Crystal  Case  Functional  Remark  Solute segregation energy, referenced to a substitutional site in bulk Mo (negative values favour segregation) [eV]
Zr at the bcc Mo Σ11 (332)[1-10] symmetric tilt boundary  solute swapped for a Mo atom 0.7 Å from the plane of the boundary, one per 0.93 nm² of boundary area  DFT (r2SCAN)  this method missed its lab check  0.71